transition-state theory on rev-vdW-DF2//r²SCAN+rVV10 predicts that the reaction O-H* + RuCpEt(CO)2 → O-RuEt(CO)2* + CpH (RuCpEt(CO)2 = dicarbonyl(cyclopentadienyl)(ethyl)ruthenium) on model SiOCH: methylated a-SiO$_{2}$, 2.8 Si-CH$_{3}$ nm⁻², 1.4 OH nm⁻² (10 Pa gas pressure, 1.45 nm² cell) (remark: this method missed its lab check on sticking probabilities; one patch of a glass that a learned potential made; the slab may have a lower form) has a log10(net TOF / s⁻¹) at 150 °C, without competing reactions of -10.1, a log10(net TOF / s⁻¹) at 250 °C, without competing reactions of -7.6, a log10(net TOF / s⁻¹) at 350 °C, without competing reactions of -6.3 and a log10(net TOF / s⁻¹) at 450 °C, without competing reactions of -5.5.
DFT-r2SCAN gives an O atom (bonded to 1 In, 1 Ga and 1 Zn; 2.89 Å from the defect) at interstitial H (charge -1; as H on metal; nearest metals Zn at 1.6 Å, Zn at 1.7 Å, Ga at 3.0 Å, In at 3.1 Å and Zn at 3.1 Å) in low-density amorphous structure of InGaZnO$_{4}$ at 5.24 grams per cubic centimetre (remark: not checked against measurements; a learned potential made the glass; usually not the lowest form at this charge; includes a lasting rearrangement of the glass; without the cell's charged background, about 0.2 eV higher per unit of positive charge; with the core hole its sign may differ) an initial-state ΔBE(O 1s) vs. the O mean in the defect-free film of -0.57 eV and an initial-state O 1s core-level binding energy shift relative to the same atom in the defect-free structure of -0.41 eV.